Computed values

formula & system & functional & remark & intrinsic coercive field from the path's steepest slope (forward) [MV/cm] & intrinsic coercive field from the path's steepest slope (backward) [MV/cm] \\
\hline
polar orthorhombic (Pca21) Hf0.5Zr0.5O2 with Ti on 6.25% of the cation sites & (111) film at +2% biaxial strain, one quasi-random Hf15Zr15Ti2O64 cell, uniform polarization reversal with the polar and spacer layers swapping roles & r²SCAN & the same calculation in r2SCAN+rVV10 missed its lab check; another path to the same state is lower; real films switch at far lower fields & 7.3 & 7.4 \\
polar o-ZrO$_2$ with 3.12% of the cations replaced by Sr and 1.56% of the O sites left vacant as compensation & -2% biaxially strained (111) film, disorder represented by a single Zr$_{31}$SrO$_{63}$ SQS, concerted polarization flip via Pbcm as the oxygens pass between cations from one side of their plane to the other & r2SCAN+rVV10 & this method missed its lab check; real films switch at far lower fields & 13.4 & 15.0 \\
polar o-Hf$_{0.5}$Zr$_{0.5}$O$_2$ with 6.25% of the cations replaced by Zn and 3.12% of the O sites left vacant as compensation & σ = 0, one Hf$_{15}$Zr$_{15}$Zn$_2$O$_{62}$ SQS supercell, coherent polarization reversal with polar/spacer layer exchange & LDA & the same calculation in r2SCAN+rVV10 missed its lab check; real films switch at far lower fields & 8.8 & 3.2 \\
polar orthorhombic (Pca21) ZrO2 with Mn on 6.25% of the cation sites and compensating vacancies on 3.12% of the O sites & stress-free, one quasi-random Zr30Mn2O62 cell, uniform polarization reversal with the polar and spacer layers swapping roles & r2SCAN+rVV10 & this method missed its lab check; real films switch at far lower fields & 7.9 & 3.6 \\
polar orthorhombic (Pca21) HfO2 with Ce on 12.5% of the cation sites, with the dopants filling adjacent cation planes in turn, normal to the polar phase's a axis & stress-free, Hf28Ce4O64 cell, uniform polarization reversal through the tetragonal structure & r²SCAN & the same calculation in r2SCAN+rVV10 missed its lab check; the tetragonal structure is no minimum here, so the path may pass by others; real films switch at far lower fields & 14.3 & 14.3 \\
polar o-ZrO$_2$ with 6.25% of the cations replaced by Yb and 1.56% of the O sites left vacant as compensation & fully relaxed, one Zr$_{30}$Yb$_2$O$_{63}$ SQS, uniform shift-across (SA) switching path through Pbcm, O passing through the cation planes & r²SCAN & the same calculation in r2SCAN+rVV10 missed its lab check; real films switch at far lower fields & 16.2 & 15.1 \\
polar orthorhombic (Pca21) Hf0.5Zr0.5O2 with Y on 6.25% of the cation sites and compensating vacancies on 1.56% of the O sites & (001) film at -3% biaxial strain, one quasi-random Hf15Zr15Y2O63 cell, uniform polarization reversal with oxygen crossing the cation planes, through Pbcm & r²SCAN & the same calculation in r2SCAN+rVV10 missed its lab check; real films switch at far lower fields & 18.1 & 16.7 \\
wurtzite GaN alloyed with Sc at 16.7% of the cation sites & film orientation (0001), biaxial strain +1%, one Ga$_{40}$Sc$_8$N$_{48}$ SQS, switching path: uniform, via layered hexagonal & r2SCAN+rVV10 & this method missed its lab check; real films switch at far lower fields & 31.5 & 31.7 \\